According to PBEsol with a finer k-mesh on r2SCAN+rVV10 geometries, a shorted capacitor of polar (Pca21) Hf0.5Zr0.5O2 (001) between Mo(110) electrodes (8 cation planes thick, ordered alloy, bcc Mo strained to fit the film, abrupt single-domain model, polarization counted from cubic fluorite, with Nb in place of the metal of the electrode's first plane at its top interface) (remark: not checked against measurements) has an energy difference between the polarities (polarized up minus down) of 0.37 J/m².
At the r2SCAN+rVV10 level, a short-circuited Mo(110)/wurtzite Al₀.₆₇Sc₀.₃₃N(0001)/Mo(110) capacitor (8 cation planes thick, ordered alloy with zigzag chains of the rarer cation, bcc Mo strained to fit the film, abrupt single-domain model, with Sc in place of all the outermost cations at its top interface) (remark: not checked against measurements) shows an energy difference between the polarities (polarized up minus down) of 0.03 J/m².
At the PBEsol with a finer k-mesh on r2SCAN+rVV10 geometries level, a shorted capacitor of wurtzite Al0.67Sc0.33N (0001) between Ti-ended TiN(111) electrodes (8 cation planes thick, ordered alloy with zigzag chains of the rarer cation, rock-salt TiN strained to fit the film, abrupt single-domain model, with Ru in place of the metal of the electrode's first plane at its top interface) (remark: not checked against measurements; the electrode is strained by up to 5.6%; an electrode reconstructed) shows an energy difference between the polarities (polarized up minus down) of -2.00 J/m².
At the PBEsol with a finer k-mesh on r2SCAN+rVV10 geometries level, ferroelectric orthorhombic (Pca2_1) Hf₀.₅Zr₀.₅O₂(111) sandwiched between short-circuited Pt(111) electrodes (6 cation planes thick, ordered alloy, fcc Pt strained to fit the film, abrupt single-domain model, polarization counted from cubic fluorite, with 1/2 O added for each outermost cation at its top interface) (remark: not checked against measurements; an electrode reconstructed) shows an energy difference between the polarities (polarized up minus down) of -0.51 J/m².
According to PBEsol with a finer k-mesh on r2SCAN+rVV10 geometries, an orthorhombic (Pca2_1) Hf₀.₅Zr₀.₅O₂(001) ferroelectric capacitor with Ti-terminated TiN(111) electrodes at zero bias (8 cation planes thick, ordered alloy, rock-salt TiN strained to fit the film, abrupt single-domain model, polarization counted from cubic fluorite, with La in place of all the outermost cations and 1/2 O removed for each outermost cation at its top interface) (remark: not checked against measurements) has an energy difference between the polarities (polarized up minus down) of -0.23 J/m².
At the r2SCAN+rVV10 level, a CoAl(001)/PbTiO₃(001)/CoAl(001) capacitor (P4mm film, Co-terminated electrodes) under short-circuit boundary conditions (16 cation planes thick, ending in TiO₂ below and PbO above, CsCl-type CoAl strained to fit the film, abrupt single-domain model) (remark: not checked against measurements) shows an energy difference between the polarities (polarized up minus down) of 0.38 J/m².
According to spin-polarized r2SCAN+rVV10 on geometries relaxed without spin, a metal-ferroelectric-metal stack of (001)-oriented P4mm PbTiO₃ and Al(001) electrodes at zero bias (film 16 cation planes thick, bottom/top terminal layers TiO₂/PbO, fcc Al electrodes adopting the film's in-plane lattice parameter, abrupt, single-domain) (remark: not checked against measurements; an electrode reconstructed) has an energy difference between the polarities (polarized up minus down) of -0.62 J/m².
According to RPBE on r2SCAN+rVV10 geometries, an IrAl(001)/PbZr₀.₅Ti₀.₅O₃(001)/IrAl(001) capacitor (P4mm film, Ir-terminated electrodes) under short-circuit boundary conditions (16 cation planes thick, ending in (Zr,Ti)O2 below and PbO above, ordered alloy, CsCl-type IrAl strained to fit the film, abrupt single-domain model) (remark: not checked against measurements; the electrode is strained by up to 5.7%; an energy is sensitive to the k-mesh) has an energy difference between the polarities (polarized up minus down) of -1.81 J/m².